Calculated properties

HISS run on tetragonal Ba2Pd4AuSn3 intermetallic (#115) finished: electronic DOS in a window of about ±0.4 eV centered on the Fermi energy = 0.428 states/eV per atom
PBEsol run on YAlC (Cmcm), (110) surface, 13.0 Å film finished: surface energy = 2.2 J m⁻²
BEEF-vdW run on L12 Pd3Fe, Ir-on-Fe substitution, 1 of 8 replaced (remark: doubtful) finished: cell spin magnetic moment = 31 Bohr magnetons
r2SCAN run on HgGeSe (Pmn21), (110) surface, 13.3 Å film finished: electron affinity χ = 4.5 eV
vdW-DF3-opt1 run on ZnAl3 (C2/m), (010) surface, 7.0 Å film finished: electronic DOS in a window of about ±0.2 eV centered on the Fermi energy = 0.410 states/eV per atom
PBEsol run on Y3C2 (yttrium carbide), (11-20) slab, ≈7 Å thick, Y → Lu substitution at the outermost Y sites finished: work function Φ = 2.8 eV
r²SCAN+rVV10 run on H2PbAlO2F3 (P-1) finished: computed largest spacing between adjacent energy levels near the Fermi level = 4.947 eV, computed highest occupied to lowest unoccupied eigenvalue gap = 4.947 eV
HSE06 run on Rb2MgCl2I2 (I4/mmm), (100) surface, 12.7 Å film finished: surface energy = 0.2 J m⁻²
PBEsol run on CdHg3ZnSe5 (Imm2), Bi substituting for Se (site 4 of 5), 1 in 15 finished: substitution energy = 2.0 eV
r2SCAN run on tetragonal SnCdSe2 (tin cadmium selenide) (#123), (1 1 0) facet, 8.7 Å slab finished: work function Φ = 4.1 eV
r2SCAN run on tetragonal LaTaO4 (lanthanum tantalum oxide) (#88), (0 0 1) facet, 5.7 Å slab finished: electron affinity χ = 2.1 eV
vdW-DF-C09 run on tetragonal Mg4AlSn intermetallic (#123), (1 0 1) facet, 3.9 Å slab finished: computed bandgap = 0.0 eV